First-principles data

compound & symmetry & theory & result \\
\hline
Sc$_2$LiO$_3$ & Immm & r2SCAN meta-GGA & ω$_{log}$ (r2SCAN) 37.0 meV; clean-limit London penetration depth (r2SCAN) 55 nm; clean-limit coherence length (r2SCAN) 503 nm; r2SCAN superconducting gap anisotropy on the Fermi surface 128 %; r2SCAN-calculated λ × mean-squared phonon energy 711 meV² \\
V3W5 & P4/mmm & r2SCAN meta-GGA & ω$_{log}$ (r2SCAN) 20.9 meV; r2SCAN-calculated λ × mean-squared phonon energy 145 meV² \\
LaPd3S4 & Pm-3n & r2SCAN meta-GGA & ω$_{log}$ (r2SCAN) 13.9 meV; clean-limit London penetration depth (r2SCAN) 96 nm; clean-limit coherence length (r2SCAN) 563 nm; r2SCAN-calculated λ × mean-squared phonon energy 189 meV² \\
delta-HfN & - & r2SCAN meta-GGA & ω$_{log}$ (r2SCAN) 22.3 meV; clean-limit London penetration depth (r2SCAN) 30 nm; clean-limit coherence length (r2SCAN) 57 nm; r2SCAN superconducting gap anisotropy on the Fermi surface 51 %; r2SCAN-calculated λ × mean-squared phonon energy 1197 meV² \\
Mo$_2$BC & Cmcm & r2SCAN meta-GGA & ω$_{log}$ (r2SCAN) 14.7 meV; clean-limit London penetration depth (r2SCAN) 57 nm; clean-limit coherence length (r2SCAN) 36 nm; r2SCAN superconducting gap anisotropy on the Fermi surface 160 %; r2SCAN-calculated λ × mean-squared phonon energy 769 meV² \\
TiZrC & Imma & r2SCAN meta-GGA & ω$_{log}$ (r2SCAN) 28.3 meV; r2SCAN-calculated λ × mean-squared phonon energy 258 meV² \\
Tb$_2$SeS & I4$_1$/amd & r2SCAN meta-GGA & ω$_{log}$ (r2SCAN) 9.3 meV; clean-limit London penetration depth (r2SCAN) 45 nm; clean-limit coherence length (r2SCAN) 129 nm; r2SCAN superconducting gap anisotropy on the Fermi surface 53 %; r2SCAN-calculated λ × mean-squared phonon energy 151 meV² \\
Mg2RuSi2 & C2/m & r2SCAN meta-GGA & ω$_{log}$ (r2SCAN) 22.2 meV; clean-limit London penetration depth (r2SCAN) 63 nm; clean-limit coherence length (r2SCAN) 2208 nm; r2SCAN-calculated λ × mean-squared phonon energy 282 meV² \\